{"compound": "MoCl₄ on the (321) surface of molybdenum precovered with 5.4 aluminum atoms per nm²", "system": "supercell area of 1.11 nm²", "method": "RPBE//rev-vdW-DF2", "remark": "the same calculation in rev-vdW-DF2 missed its lab check on clean surfaces; it may split as it lands; an adsorbed state may be short-lived", "adsorption energy relative to that on the clean surface (positive = destabilized) [eV]": 1.16}
{"compound": "further Zn atom added to Ru(0001) with an existing Zn coverage of 15.7 atoms nm⁻²", "system": "supercell area of 1.59 nm²", "method": "RPBE//rev-vdW-DF2", "remark": "the same calculation in rev-vdW-DF2 missed its lab check on clean surfaces; the clean surface's cell may differ in width", "adsorption energy relative to that on the clean surface (positive = destabilized) [eV]": 1.02}